First-principles data

Compound & Symmetry & Case & experimental value & Functional & Remark & Result \\
\hline
Sn2SeTe & P4/mmm & +2.25% biaxial strain in the (100) plane & - & MACE-MPA-0 (machine-learned potential) & - & atomic volume 31.1 A^3/atom \\
HfZrNbN3 & Imm2 & - & - & revPBE & - & density of states within about 0.2 eV of the Fermi energy 0.332 states/eV per atom \\
wurtzite AlAs & P63mc & - & AlAs (phase not stated): band gap = 2.22 eV (77 K, indirect) & DFT (r2SCAN) & - & calculated band gap Eg 2.11 eV \\
BN & - & sheet, -2.4% uniaxial strain along a shortest lattice vector & - & DFT (r2SCAN) & without LO-TO splitting & ω_max(Γ) 1440 cm^-1 \\
delta-TaN & Fm-3m & - & - & WC & - & average Fermi velocity 10.03 10⁵ m/s \\
BaPbO3 & P63/mmc & - & - & DFT-PBEsol & - & calculated minimum vertical band gap 1.075 eV \\
NaCl-type LaAs & - & -1% biaxial strain in the (001) plane & - & MACE-MPA-0 (machine-learned potential) & - & energy difference ΔE with respect to the unstrained lattice 3.079 meV per atom; direction-averaged in-plane stress σip (positive for tension) -1.689 GPa \\
Sc2Ge2Te5 & P-3m1 & -1.2% uniaxial strain along [11-20] & - & rev-vdW-DF2 & - & energy difference ΔE with respect to the unstrained lattice 0.901 meV per atom; stress along the uniaxial loading direction (positive for tension) -0.812 GPa \\